GGA-PBEsol run on orthorhombic Ag2GeSiTe4 in Fmm2, no. 42, uniaxial [001] strain of +2%, laterally clamped finished: density of states N(E) averaged over approximately E_F ± 0.2 eV = 0.066 states/eV per atom, strain energy = 1.401 meV per atom, σ_uniaxial (tensile > 0) = 0.793 GPa
r²SCAN0 run on kesterite Cu2ZnSnSe4, under uniaxial strain of -3% in the [100] direction finished: theoretical VBM–CBM gap = 1.55 eV; vs measured: unstrained Cu2ZnSnSe4 (tetragonal, I-4): band gap 1.0 eV